Calculated properties

H-terminated Si(100)-(2×1), one H per surface dimer atom, reaction Hacac → acac* + H* (by O-H scission, opening one of the surface's Si-Si bonds; Hacac = acetylacetone (enol)), slab cell with a surface area of 1.18 nm² by HSE06-D3(BJ)//r²SCAN+rVV10 (remark: r2SCAN+rVV10 missed its lab check on barriers; the saddle may be that of another motion) → activation barrier (from the adsorbed state) 1.33 eV, transition-state energy (relative to the separated reactants) 0.90 eV
β-gallium oxide, $\mathrm{N_{O}}$ defect, most stable geometry for each charge state by r2SCAN (remark: not checked against measurements) → lowest principal value of the elastic dipole (positive if it expands the crystal) (charge +1, Fermi level at the valence band top) -6.8 eV, middle principal value of the elastic dipole (positive if it expands the crystal) (charge +1, Fermi level at the valence band top) 5.4 eV, highest principal value of the elastic dipole (positive if it expands the crystal) (charge +1, Fermi level at the valence band top) 9.5 eV